DFT results

HSE06+D3 predicts that SmSbS3 [Pnma, No. 62] (remark: 4f moments left out) has a magnetic moment of 0.0 μB per atom.
DFT (r2SCAN) gives LiIr2Ga2Sn [P63/mmc] a magnetic moment of 0.0 μB per atom.
DFT (r2SCAN) gives Sr2IrTeO6 [C2/m, No. 12] a magnetic moment of 0.1 μB per atom.
hybrid DFT (HSE06) gives CuAlSi2P4 [I-42m] a magnetic moment of 0.0 μB per atom.